First-principles data

Q: What does r2SCAN meta-GGA give for BaZnAs2O7 [P21/c]?
A: The Pugh's ductility index (B/G) is 1.94, the longitudinal sound velocity is 4.55 km s⁻¹, the transverse sound velocity is 2.51 km s⁻¹, the v_m is 2.80 km s⁻¹, the Debye temperature T_D is 340 K and the κ_L,min is 0.89 W/(m K).

Task: estimate the r2SCAN meta-GGA result for Ni13Pd2 [P-1] (remark: metallic, and in good metals electrons carry most of the heat).
Answer: Pugh's ductility index (B/G) 3.11, longitudinal sound velocity 5.49 km s⁻¹, transverse sound velocity 2.60 km s⁻¹, v_m 2.93 km s⁻¹, Debye temperature T_D 388 K and κ_L,min 1.2 W/(m K)

Q: What does r²SCAN+rVV10 give for ordered BaSe0.2S0.8 [Immm, no. 71]?
A: The Pugh's ductility index (B/G) is 1.75, the longitudinal sound velocity is 4.23 km s⁻¹, the transverse sound velocity is 2.41 km s⁻¹, the v_m is 2.68 km s⁻¹, the Debye temperature T_D is 248 K and the κ_L,min is 0.49 W/(m K).

Task: estimate the r2SCAN meta-GGA result for Cu2Au3Zn3 [P-62m] (remark: metallic, and in good metals electrons carry most of the heat).
Answer: Pugh's ductility index (B/G) 3.14, longitudinal sound velocity 3.85 km s⁻¹, transverse sound velocity 1.82 km s⁻¹, v_m 2.05 km s⁻¹, Debye temperature T_D 246 K and κ_L,min 0.68 W/(m K)

Task: estimate the r2SCAN meta-GGA result for Y6C2AsS3 [C2/m, no. 12] (remark: metallic, and in good metals electrons carry most of the heat).
Answer: Pugh's ductility index (B/G) 1.40, longitudinal sound velocity 6.26 km s⁻¹, transverse sound velocity 3.79 km s⁻¹, v_m 4.19 km s⁻¹, Debye temperature T_D 456 K and κ_L,min 1.0 W/(m K)

Task: estimate the r2SCAN meta-GGA result for PdIrGe2 [Pmn2_1, no. 31] (remark: metallic, and in good metals electrons carry most of the heat).
Answer: Pugh's ductility index (B/G) 2.08, longitudinal sound velocity 4.88 km s⁻¹, transverse sound velocity 2.64 km s⁻¹, v_m 2.95 km s⁻¹, Debye temperature T_D 350 K and κ_L,min 0.90 W/(m K)

Task: estimate the r2SCAN meta-GGA result for In3YLa5 [P6_3/mcm, no. 193] (remark: metallic, and in good metals electrons carry most of the heat).
Answer: Pugh's ductility index (B/G) 2.15, longitudinal sound velocity 3.12 km s⁻¹, transverse sound velocity 1.67 km s⁻¹, v_m 1.87 km s⁻¹, Debye temperature T_D 175 K and κ_L,min 0.35 W/(m K)

Task: estimate the r2SCAN meta-GGA result for HfZr4N4 [I4/m] (remark: metallic, and in good metals electrons carry most of the heat).
Answer: Pugh's ductility index (B/G) 1.81, longitudinal sound velocity 6.84 km s⁻¹, transverse sound velocity 3.85 km s⁻¹, v_m 4.29 km s⁻¹, Debye temperature T_D 538 K and κ_L,min 1.4 W/(m K)